trigonal HfSSe (space group No. 156), +1.5% shear strain between [0001] and [1-100]
functional: rev-vdW-DF2
energy relative to the unstrained cell: 0.183 meV/atom
shear stress: 0.167 GPa

cubic La2TiGaS6 (space group No. 225)
functional: DFT-PBEsol
density of states within about 0.2 eV of the Fermi level: 0.543 states/eV per atom

trigonal ordered TiS0.5Se1.5 (space group No. 156), on the lattice of Sn2SSe3
functional: DFT (LDA)
remark: doubtful
density of states within about 0.2 eV of the Fermi level: 0.264 states/eV per atom

rhombohedral CdSnO3 (cadmium metastannate) (space group No. 155), +3% biaxial strain in the (11-20) plane
functional: MACE-MPA-0+D3(BJ) (machine-learned potential)
energy relative to the unstrained cell: 12.96 meV/atom
mean in-plane stress, positive in tension: 5.117 GPa

Sr2HfZrO6 (space group Pmm2)
functional: DFT-PBE
remark: doubtful: it includes the strain energy of another functional's geometry
formation energy: -3.3 eV/atom

trigonal InAlAsSb (space group No. 156)
functional: DFT-PBE
formation energy: -0.2 eV/atom

cubic ordered InAs0.75P0.25 (space group No. 215)
functional: DFT-PBE
remark: doubtful
shear modulus (Hill average): 19.94 GPa
Young's modulus (Hill average): 52.94 GPa
elastic constant C11: 69.75 GPa
elastic constant C12: 41.86 GPa
elastic constant C44: 25.34 GPa
Poisson's ratio (Hill average): 0.328

AgCu5Cl6 (space group P3m1)
functional: GFN1-xTB (tight binding)
hole mass (harmonic mean over directions): 2.636 m_e

Be4I5Br3 (space group P1), -1% biaxial strain in the (001) plane
functional: r2SCAN+D3(BJ)
longest distance from Br to its first shell of neighbours: 2.194 Å
strain normal to the (001) plane: 0.745 %

SiGe (space group Imm2)
functional: Tersoff (force field)
shear modulus (Hill average): 56.10 GPa
Young's modulus (Hill average): 138.3 GPa

hexagonal copper(II) selenide
functional: SCAN
density of states within about 0.4 eV of the Fermi level: 0.321 states/eV per atom

orthorhombic K3Ca2SbO6 (space group No. 70), +2.25% shear strain between [001] and [010]
functional: DFT-PBEsol
electron effective mass: 0.44 m_e

rhombohedral AgCoAsCl (space group No. 160)
functional: DFT-PBEsol
electron effective mass: 0.52 m_e

monoclinic La2LuAlO6 (space group No. 12), -3.6% uniaxial strain along [010]
functional: optB88-vdW
electron effective mass: 0.90 m_e

δ-tungsten mononitride (space group No. 187)
functional: DFT-PBEsol
density of states within about 0.2 eV of the Fermi level: 0.491 states/eV per atom
mean Fermi velocity: 7.332 10⁵ m/s

trigonal PbCdSSe (space group No. 156), -1% uniaxial strain along [11-20]
functional: DFT-r2SCAN
hole mass (harmonic mean over directions): 0.526 m_e
energy relative to the unstrained cell: 0.505 meV/atom
uniaxial stress, positive in tension: -0.586 GPa

Sb2SSeTe (space group R3m)
functional: PET-MAD-S 1.6+D3(BJ) (machine-learned potential)
volume: 28 Å³/atom

trigonal ordered In0.75Sc0.25N (space group No. 156)
functional: DFT (LDA)
electron effective mass: 0.11 m_e

tetragonal BaCaHf2O6 (space group No. 123)
functional: DFT-r2SCAN
shear modulus (Hill average): 96.59 GPa
Young's modulus (Hill average): 244.3 GPa
elastic constant C11: 353.8 GPa
elastic constant C12: 87.00 GPa
elastic constant C13: 79.26 GPa

WSeTe, atomically thin sheet, +6% uniaxial strain along a shortest lattice vector, other dimensions held
functional: PET-OMat-S (machine-learned potential)
energy relative to the unstrained cell: 27.85 meV/atom
uniaxial stress, positive in tension: 3.816 N/m

hexagonal NiTaSe2Te2 (space group No. 187)
functional: rVV10
volume: 23 Å³/atom

NiPt2 (space group Fm-3m)
functional: DFT-PBEsol
formation energy: 0.3 eV/atom

orthorhombic MnNiSSe (space group No. 26)
functional: RPBE
remark: doubtful: it includes the strain energy of another functional's geometry
formation energy: -0.3 eV/atom

Ga5NP3As (space group Imm2)
functional: DFT-r2SCAN
formation energy: -0.4 eV/atom